Simulation summary

According to DFT-PBEsol, orthorhombic Pca2_1 HfO<sub>2</sub>:Sr (3.12% of cation sites) with compensating vacancies on 1.56% and additional uncompensated vacancies on 1.56% of the O sites (0 GPa, Hf<sub>31</sub>SrO<sub>62</sub> quasirandom supercell, single configuration) (remark: not checked against measurements) has a lattice parameter a of 5.235 angstrom, a cell length b of 5.018 angstrom and a lattice constant c of 5.059 angstrom.
At the r²SCAN+rVV10 level, rock salt GaN with Li on 4.17% of the cation sites and Nb on 4.17% of the cation sites (stress-free, one quasi-random Ga44Li2Nb2N48 cell) (remark: not checked against measurements) shows a lattice parameter a of 4.227 angstrom.